[r2SCAN+rVV10] baddeleyite-type hafnia: formation energy = -3.86 eV per atom [measured: formation enthalpy -1113 kJ/mol (monoclinic, 298 K)]
[r²SCAN] BaSnV2O8 (No. 12): formation energy = -2.61 eV per atom
[r2SCAN+rVV10] α-beryllium sulphate: formation energy = -2.02 eV per atom [measured: formation enthalpy -1200.8 kJ/mol, or -2.0742 eV/atom (tetragonal, 298 K)]
[r²SCAN] LiCuAs (No. 216): formation energy = -0.34 eV per atom
[r²SCAN] SrAlTcO6 (No. 149): formation energy = -2.36 eV per atom
[r²SCAN] double perovskite Cs2AgAsCl6: formation energy = -1.43 eV per atom
[r²SCAN] TaHgPbBi (No. 129): formation energy = 0.11 eV per atom
[r²SCAN] zirconium germanate (No. 109): formation energy = -2.64 eV per atom
[r²SCAN] Li7N2H (No. 166): formation energy = -0.41 eV per atom
[r²SCAN] Th7P8 (Fm-3m): formation energy = -1.58 eV per atom
[r²SCAN] NdScNiAs2 (No. 186): formation energy = -1.39 eV per atom
[r²SCAN] TiNbP4 (No. 8): formation energy = -0.73 eV per atom
[r2SCAN+rVV10] Li2CeI2Cl4 (C2/m): formation energy = -1.90 eV per atom
[PBE+D3] (NO2)BrF6 (R-3): formation energy = -0.82 eV per atom
[r²SCAN] Sc3As2S (No. 71): formation energy = -1.80 eV per atom
[r²SCAN] LaNiHg2 (No. 63): formation energy = -0.42 eV per atom